DFT results

Formula, Symmetry, Case, Theory, Remark, Result
BaSrPdO2Se, #139, -, HSE06, -, formation enthalpy -1.83 eV/atom
RbAgS, P63/mmc, -, PET-OMAD-S (machine-learned potential), -, minimum optical phonon frequency ω_min at the Γ point (imaginary modes negative) 50.74 cm⁻¹
ScZrSi2As2, #99, -, PBEsol, -, elastic stiffness coefficient c33 167.8 GPa; elastic stiffness coefficient c44 41.56 GPa; Poisson's ratio (Hill) 0.286; longitudinal acoustic velocity (polycrystalline average) 5.897 km s⁻¹; v_t (polycrystal) 3.228 km s⁻¹; Debye temperature derived from elastic moduli 411.2 K
Hf2RhAl3, R-3m, -, r2SCAN, -, ρ_0 × λ (∥ c) 10.34 10⁻¹⁶ Ω m²
MoPt3, I4/mmm, -, PBEsol+SOC, -, density of states within about 0.2 eV of the Fermi energy 0.799 states/eV per atom
AgCuHgSiSe4, #82, -, AM05, -, formation enthalpy -0.27 eV/atom
Ti2Ru3Al, #123, "ε_biax = +3.6% in the (001) plane, all other strains zero", PBEsol, doubtful, density of states within about 0.2 eV of the Fermi energy 0.506 states/eV per atom
GeSiC, #44, -, PET-OMat-S (machine-learned potential), -, mean atomic volume 14.5 Å3/atom